Computed values

| Formula | Space group | Method | Result |
|---|---|---|---|
| CuFe2Rh3S8 | R3m | r2SCAN shifted to the HSE06 gap | refractive index perpendicular to the c axis at 589 nm 3.93; refractive index at 589 nm for light polarized along c 3.05 |
| DyYGeCl2 | P3m1 | r2SCAN+rVV10 shifted to the HSE06 gap | refractive index perpendicular to the c axis at 589 nm 2.06; refractive index at 589 nm for light polarized along c 3.17 |
| NdMnSbO | P4/nmm | r2SCAN shifted to the HSE06 gap | refractive index perpendicular to the c axis at 589 nm 3.71; refractive index at 589 nm for light polarized along c 3.68 |
| CsRb2VO4 | Pmn2_1 | r2SCAN shifted to the HSE06 gap | refractive index n_a at 589 nm 1.73; refractive index n_b at 589 nm 1.74; refractive index at 589 nm for light polarized along c 1.73 |